Compound	Symmetry	Theory	Remark	Result
Li2HgI4	I-4	r2SCAN with spin-orbit coupling	-	linear-in-k spin-splitting parameter of the valence band edge from r²SCAN 0.05 eV Å; valley splitting at the valence band maximum (r2SCAN) 0.000 meV
Zr2RuRh intermetallic	Fm-3m, #225	DFT (r2SCAN)	-	formation energy per atom -0.74 eV atom⁻¹
AgBiSCl2	Cmcm, #63	optB86b-vdW	-	net magnetic moment μ 0.00 μB/atom
LaRhIn5 intermetallic	P4/mmm, #123	DFT (r2SCAN)	-	mass per unit volume 8.01 g/cm^3; decomposition energy (negative if stable) -15 meV atom⁻¹; E_coh 3.63 eV atom⁻¹; Fermi-level density of states 0.33 per eV per atom
PrRhSn intermetallic	P-62m, #189	r2SCAN+rVV10	4f levels left out	calculated bandgap energy 0.00 eV
AuSb7Te	P3m1	DFT (r2SCAN)	-	mass per unit volume 7.43 g/cm^3; E_coh 2.61 eV atom⁻¹; Fermi-level density of states 0.398 per eV per atom
AlGePo	R-3m, #166	hybrid DFT (HSE06)	-	calculated minimum direct band gap 0.62 eV
LaFeO4 (lanthanum iron oxide)	I41/amd, #141	r2SCAN+U	-	DOS effective mass of electrons m_de 3.46 mₑ; smallest splitting between the lowest and next conduction bands near the conduction band minimum 0.00 eV; smallest principal value of the conduction-band effective mass tensor 2.04 mₑ; electron effective mass in the heaviest direction 3.23 mₑ; splitting between the lowest and next conduction bands at the conduction band minimum 0.00 eV; m*_DOS,h 1.11 mₑ